crystal & space group & case & method & remark & result \\
\hline
Sr2Pd3P3 & Immm & (116) surface, ending in 2 P over Pd & DFT-r2SCAN & - & work function 3.53 eV \\
monoclinic CrPt₂S₆ & C2/m & - & r2SCAN+rVV10 & - & unsigned on-site spin magnetic moment (Cr, w/ SOC) 2.61 μB; net spin moment with SOC 2.50 μB per formula unit \\
c-indium sesquioxide & - & Sn-for-In substitution neighboring a Mo-for-In substitution (Sn_{In}–Mo_{In}) & PBE0 & - & binding energy Eb (positive means attraction) for Mo_{In}³⁺ + Sn_{In}¹⁺ → (Mo_{In}–Sn_{In})⁴⁺ -1.01 eV; binding energy Eb (positive means attraction) for Mo_{In}²⁺ + Sn_{In}¹⁺ → (Mo_{In}–Sn_{In})³⁺ -0.66 eV; binding energy Eb (positive means attraction) for Mo_{In}¹⁺ + Sn_{In}¹⁺ → (Mo_{In}–Sn_{In})²⁺ -0.39 eV \\
theta-aluminium oxide & C2/m & Hf-for-Al substitution neighboring a Hf-for-Al substitution (Hf_{Al}–Hf_{Al}) & DFT-HSE06 & the host may rearrange around Hf_Al–Hf_Al(-2) & total magnetisation (charge state -2) 0 μB \\
cubic Rh₂As & Fm3̄m & - & DFT-r2SCAN & - & nearest-neighbour bond length d(Rh–As) 2.46 Å \\
β-gallia & - & Si-for-Ga substitution neighboring a C-for-O substitution (Si_{Ga}–C_{O}) & DFT-r2SCAN & - & metastable (4+/3+) thermodynamic transition level above the valence band edge 0.96 eV; metastable (3+/2+) thermodynamic transition level above the valence band edge 1.28 eV; metastable (2+/1+) thermodynamic transition level above the valence band edge 0.69 eV \\
tetragonal ordered AlSb₀.₅As₀.₅ & P4̄m2 & O-for-Sb substitution (O_{Sb}) & r2SCAN+rVV10 with HSE06 band edges & - & N_unpaired (q = +1) 0.00; N_unpaired (q = 0) 1; N_unpaired (q = -1) 0.00 \\
kieserite (MgSO₄·H₂O) & - & H self-interstitial (Hᵢ) & DFT-HSE06 & - & (1+/1−) thermodynamic transition level above the valence band edge 4.13 eV; (1+/1−) thermodynamic transition level below the conduction band edge 3.54 eV \\
orthorhombic In₄NiCa(100) surface & Cmcm & In4NiCa-terminated, with In4NiCa beneath & DFT-r2SCAN & - & mean in-plane tensile surface stress 1.3 N/m \\
tetragonal InBa₃Se₄Br & I4/mcm & K-for-Ba substitution (K_{Ba}), 8h site at (0.15, 0.65, 0) & DFT-HSE06 & - & (1+/1−) thermodynamic transition level above the valence band edge 0.72 eV; (1+/1−) thermodynamic transition level below the conduction band edge 2.43 eV \\
CuInSeS & Cc & Cu on In's site, in the growth that favours it most & r2SCAN with HSE06 band edges & - & defect formation energy E^f for a mid-gap Fermi level 1.03 eV \\
orthorhombic TaTe₅(001) surface & Cmcm & Te-terminated, with Te and TaTe beneath & r2SCAN+rVV10 & - & shift of the outer Te atoms toward the vacuum, relative to the slab midplane 0.00 Å \\
GaP (gallium(III) phosphide) & - & Ar interstitial migration, net charge 0 & DFT-r2SCAN & - & migration barrier for 3D diffusion 0.86 eV \\
Cu0.625Ag0.375AlTe2 & I-42d & random alloy & DFT-HSE06 & - & calculated Eg 2.17 eV \\
triclinic dimagnesium diborate & - & C-for-O substitution (C_{O}), Wyckoff 2i, at 0.06 0.86 0.3 in direct coordinates & r2SCAN with HSE06 band edges & further charges may be stable & (4+/2+) thermodynamic transition level above the valence band edge 1.18 eV; (4+/2+) thermodynamic transition level below the conduction band edge 5.99 eV; (2+/1+) thermodynamic transition level above the valence band edge 1.91 eV; (2+/1+) thermodynamic transition level below the conduction band edge 5.27 eV; (1+/0) thermodynamic transition level above the valence band edge 2.12 eV; (1+/0) thermodynamic transition level below the conduction band edge 5.06 eV \\
GaN (gallium(III) nitride) & - & As interstitial migration, singly negative & DFT-HSE06 & In r2SCAN a form with the displaced host atom further from the guest, or the host further rearranged, lies up to 0.3 eV below the lowest compact form & Em in the (0 0 1) plane 1.95 eV \\
MgₓV₁₋ₓS (x = 0.75) & Fm3̄m & substitutionally disordered alloy & DFT-r2SCAN & - & formation energy per atom -1.55 eV atom⁻¹ \\
Sc3IrC4 & Immm & (001) surface, ending in Sc over 2 C & DFT-r2SCAN & - & work function 2.00 eV \\
monoclinic ordered Ga₀.₁₂₅Al₀.₈₇₅N & Cm & Al self-interstitial (Alᵢ), under the most favorable growth conditions for the defect & r2SCAN with HSE06 band edges & - & defect formation energy E^f for a mid-gap Fermi level 7.46 eV \\
monoclinic WScN₃ & P2₁/m & Sc-on-W antisite defect (Sc_{W}) & DFT-HSE06 & further charges may be stable & (3+/2+) thermodynamic transition level above the valence band edge 0.67 eV; (3+/2+) thermodynamic transition level below the conduction band edge 1.91 eV; (2+/1+) thermodynamic transition level above the valence band edge 1.41 eV; (2+/1+) thermodynamic transition level below the conduction band edge 1.18 eV; (1+/1−) thermodynamic transition level above the valence band edge 1.67 eV; (1+/1−) thermodynamic transition level below the conduction band edge 0.92 eV \\
trigonal IrSrTeO₆(0001) surface & P312 & terminated by half a layer of IrTe, with 3 O beneath & DFT-r2SCAN & - & shift of the outer Ir atoms toward the vacuum, relative to the slab midplane -0.81 Å; shift of the outer Te atoms toward the vacuum, relative to the slab midplane -0.21 Å \\
tetragonal Bi₂DyO₄I & P4/mmm & Bi vacancy (V_{Bi}), under the most favorable growth conditions for the defect & r2SCAN with HSE06 band edges & further charges may be stable & defect formation energy E^f for a mid-gap Fermi level 2.80 eV \\
monoclinic ScAgBaSe₃ & P2₁/m & Zr-for-Sc substitution (Zr_{Sc}) & r2SCAN+rVV10 with HSE06 band edges & - & spectral width of the emission at room temperature (h⁺ capture, initial q = 0) 0.28 eV \\
orthorhombic KH₃S₂ & Cmc2₁ & - & r2SCAN+rVV10 & - & area-normalized exfoliation energy 9.1 meV Å⁻²; exfoliation energy E_exf 25 meV per atom; E_exf (unrelaxed layer) 32.4 meV Å⁻²; ionisation energy I of the free-standing layer 6.13 eV \\